First-principles data

Compound	Space group	System	Theory	Remark	Result
Cs2GeSe3	C2/m	(001) surface, ending in Se over Cs, from the bulk band edges	HSE06	-	electron affinity χ 2.5 eV
Ba3Sn2P4	P21/c	v_Sn, atomic position 4e: 0.35, 0.62, 0.41	r2SCAN+rVV10 with HSE06 band edges	further charges may be stable	(−3/−4) defect level above the top of the valence band 1.33 eV; (−3/−4) defect level below the bottom of the conduction band 0.01 eV
Sc2Te3	C2/m	(010) surface, ending in ScTe2 over Sc2Te2, from the bulk band edges	r2SCAN+rVV10	-	electron affinity χ 4.6 eV
ordered BeGeAs1.5P0.5	C2	Ni_Ge, at the defect's most favorable μ limit	r2SCAN with HSE06 band edges	-	formation energy (charge 0, Fermi level at VBM) 1.77 eV; formation energy (charge -1, Fermi level at VBM) 2.20 eV; formation energy (charge -2, Fermi level at VBM) 3.26 eV; formation energy (charge -3, Fermi level at VBM) 5.18 eV
pyrite-type SiAs2	Pa-3	(201) surface, ending in As over As	r2SCAN	-	azimuthally averaged tensile surface stress 0.6 N/m
C2H10Ga2Ge4N2O12	P-1	(-1 1 1) slab, terminated by Ga over O	r2SCAN+rVV10	-	displacement of surface gallium atoms away from the middle of the slab -1.14 angstrom
orthorhombic AgAlO2	-	v_Ag	r2SCAN with HSE06 band edges	further charges may be stable	(0/−1) defect level above the top of the valence band 1.20 eV; (0/−1) defect level below the bottom of the conduction band 1.19 eV
Hf2Ni12P7	P-6	-	r2SCAN	-	volume per atom 12 Å3/atom
ordered W0.5Mo0.5SeS	P-6m2	F_S, at the defect's most favorable μ limit	r2SCAN+rVV10 with HSE06 band edges	-	formation energy (charge +1, Fermi level at VBM) 1.43 eV; formation energy (charge 0, Fermi level at VBM) 1.89 eV; formation energy (charge -1, Fermi level at VBM) 3.18 eV
w-AlN	-	S_N-O_N	HSE06	-	binding energy E_b for E_F at the VBM (positive means attraction) -0.46 eV; binding energy E_b for E_F at midgap (positive means attraction) -0.46 eV; binding energy E_b for E_F at the CBM (positive means attraction) 0.93 eV; binding energy E_b for neutral defects (positive means attraction) 1.55 eV
Sb2Te2S	R-3m	interstitial S, in the growth that favours it most	r2SCAN+rVV10 with HSE06 band edges	-	defect formation energy at mid-gap 1.98 eV
cubic Y2O3	Ia-3	v_Y-Ge_Y	HSE06	the host may rearrange around Ge_Y–v_Y(0)	binding energy E_b for neutral defects (positive means attraction) 3.55 eV